First-principles data

| compound | symmetry | system | theory | remark | result |
|---|---|---|---|---|---|
| Sc1 Si1 Te3 | P$\bar{3}$1m, no. 162 | - | r²SCAN + spin-orbit coupling | The undoped crystal's own electrons and holes change the coefficient by 10 μV/K or more up to 10¹⁸ per cm³ at 600 K and up to 10¹⁹ at 900 K, and the second set's often at heavier doping and lower temperature too. Those values hang on the gap, and on giving electrons and holes the same relaxation time. r2SCAN usually makes a gap too narrow. HSE06 gives these bands a gap of 0.97 eV | equilibrium electron-hole pair density of the undoped crystal at room temperature 2.2e+14 cm⁻³; equilibrium electron-hole pair density of the undoped crystal at 600 K 2.6e+17 cm⁻³; equilibrium electron-hole pair density of the undoped crystal at 900 K 3.8e+18 cm⁻³ |
| ordered In$_{0.25}$Al$_{0.75}$As | P$\bar{4}$3m, no. 215 | at 600 K | DFT-r2SCAN | - | cubic force at classical thermal amplitudes (% of harmonic) 23; four-phonon share of heat-carrying phonon scattering in per cent 22; coherence contribution to lattice thermal conductivity in percent 1 |
| Ba1 F2 Fe2 O7 P2 | Pmmn, no. 59 | - | r²SCAN+U | - | dω/dP of the highest-frequency phonon 5.7 cm-1/GPa; γ$_{i}$ of the highest-frequency mode 0.41; min. Grüneisen γ (modes ≥ 50 cm-1) -0.38; bulk modulus of elasticity 82 GPa |
| In2 Li1 Pd1 | Fm$\bar{3}$m, no. 225 | - | DFT-r2SCAN | - | electrical resistivity at 300 K 9.6 micro-ohm cm |